Simulation summary

Compound & Symmetry & System & Functional & Remark & Result & expt. \\
\hline
TiNi$_{3}$ & #194 & - & RPA@PBEsol & doubtful: it includes the strain energy of another functional's geometry & formation energy per atom -0.41 eV/atom & TiNi3 (hexagonal, P63/mmc): formation enthalpy = -33.5 kcal/mol (298 K) \\
Hf$_{2}$N$_{2}$Se (11-20) & #194 & film thickness 5.4 Å & HISS & - & ionization potential 7.08 eV & - \\